[HSE06] BaGe₂Se₅ (space group Fd3̄m): theoretical smallest direct band-gap energy Eg,dir = 2.36 eV, theoretical band gap in the presence of spin-orbit coupling = 2.35 eV
[r2SCAN+rVV10] NH4Mo3S6·NH3 (space group P-1): volumetric mass density = 3.50 g/cm³, energy relative to the most stable decomposition products = 22 meV/atom, E_coh = 4.10 eV atom⁻¹
[r2SCAN] cesium aluminum selenide (CsAlSe₂) (space group C2/c), (010) surface plane: VBM depth below vacuum = 4.62 eV
[r2SCAN+rVV10] CS₆SiTl₄ (space group P1̄): energy relative to the most stable decomposition products = 69 meV/atom, E_coh = 3.77 eV atom⁻¹